First-principles data

Formula  Space group  System  measured  Theory  Remark  Result
AlWO₄  C2/m  -  -  r2SCAN+U with the gap of HSE06, with independent particles  -  extinction coefficient κ of the film at a wavelength of 365 nm 0.04; refractive index n of the film at 365 nm 2.89
Ba₃Si₂As₄  C2/c  -  -  r2SCAN+rVV10  -  ρ_calc 4.69 g/cm³; energy above the convex hull of competing phases -6 meV per atom; cohesion energy 4.17 eV atom⁻¹
CsPbPS4  Pnma  -  -  HSE06  -  computed band gap Eg 3.2 eV
CdClF  R-3m  -  -  r2SCAN+rVV10  -  energy of exfoliation 13.2 meV Å⁻²
SrZn₂As₂  P-3m1  bands: hse06, direction: fastest, kelvin: 300, field: 100, length: 50, height: 0.375  -  ensemble Monte Carlo (on r2SCAN's valleys corrected by HSE06, with an input set by hand)  with an input chosen by hand, with couplings borrowed from higher states  maximum electron drift velocity 1.47 10⁷ cm/s; field E at which electron vd reaches 90% of v_max 20 kV/cm; drop in electron drift velocity from its peak to its value at twice the peak field 19 %; electron drift velocity vd at E = 100 kV/cm 0.94 10⁷ cm/s; mean electron energy ⟨E⟩ (F = 100 kV/cm) 0.732 eV; electron ⟨v⟩ over the first 50 nm travelled at F = 100 kV/cm 3.30 10⁷ cm/s
Lu3ScO6  R-3  temperature: 300, grain: 20  -  Boltzmann equation in PET-MAD, on a structure that the potential relaxed and DFT didn't  -  mean phonon thermal conductivity κph at 300 K from the Peierls-Boltzmann equation with a learned interatomic potential 11.57 W/m-K; maximum directional lattice thermal conductivity κ_lat at T = 300 K (BTE with MLIP force constants) 12.10 W/m-K; lowest directional lattice thermal conductivity at 300 K from the Boltzmann transport equation with a machine-learning interatomic potential 10.49 W/m-K; κL,max/κL,min at 300 K (MLIP, BTE) 1.15; isotropic average of κl at 300 K in the absence of isotopic disorder (MLFF-based Boltzmann transport calculation) 11.57 W/m-K; mean frequency-normalised phonon linewidth at 300 K from MLIP-based Boltzmann transport 1.50 %
Tl₃NbSe₄  I-43m  -  -  HSEsol  -  volume per atom 30 Å^3/atom
K₃DyAs₂S₈  C2/c  -  -  HSE06+D3  4f levels left out  computed band gap Eg 2.8 eV
Ba₄SbAsO  I4mm  -  -  r2SCAN+rVV10  -  ρ_calc 5.23 g/cm³; energy above the convex hull of competing phases -6 meV per atom; cohesion energy 4.32 eV atom⁻¹
La₂GeCl₂  P-3m1  -  -  r2SCAN+rVV10  -  bulk modulus 40 GPa
(C2H10N2)Br2  C2/m  -  -  HSE06  -  computed smallest valence-to-conduction band separation at the same k-point 5.98 eV
Cd2SnSiP4  I-4  -  -  r2SCANh  -  formation energy from the elements -0.2 eV atom⁻¹
Sr₂Mn₂O₅  Pbam  -  -  Boltzmann equation in r2SCAN+U  -  κC/(κP + κC) at T = 300 K (r2SCAN+U phonon BTE) 8.57 %; average frequency-normalised phonon broadening at 300 K from r2SCAN+U Boltzmann transport calculations 2.13 %
As₃TeSe₂ (0001)  P-3m1  -  -  r2SCAN+rVV10  -  surface energy γ 0.2 J m-2
NiInSb (210)  F-43m  spin-unpolarized  -  r2SCAN+rVV10  -  surface energy γ 0.9 J m-2
MgAlO(BO3)  Ccc2  -  -  HSE06  -  computed smallest valence-to-conduction band separation at the same k-point 6.65 eV
KNa₈Tl₄  I4/mmm  -  -  r2SCAN  -  shear modulus μ 7 GPa; modulus of elasticity in tension 19 GPa
LuYO₂(O₂)  Cm  element: O  -  r2SCAN, initial state alone  -  mean initial-state O 1s core-level binding energy 527.44 eV; maximum O 1s BE difference between sites (initial-state estimate) 2.18 eV
P (phosphorus)  P-1  -  band gap 1.9 eV (fibrous red phosphorus)  HSE06+D3  -  computed band gap Eg 3.2 eV
Ti₃MoN₄  Pm-3m  -  -  r2SCAN  -  volume per atom 10 Å^3/atom
AgMg₂InSe₄  Cm  -  -  r2SCAN  -  volume per atom 27 Å^3/atom
zeta-Ta₄C₃  R-3m  -  -  r2SCAN  -  ρ_calc 14.69 g/cm³; energy above the convex hull of competing phases -3 meV per atom; cohesion energy 8.48 eV atom⁻¹; density of states at the Fermi energy 0.20 per eV per atom
BiTa2O6F  Imma  (112) surface  -  r2SCAN  perhaps lowered by a distortion  surface energy γ 0.8 J m-2
Hf₂(CN₂)N₂  P-3m1  -  -  evGW0 from r2SCAN  -  minimum direct band gap (evGW0) 4.18 eV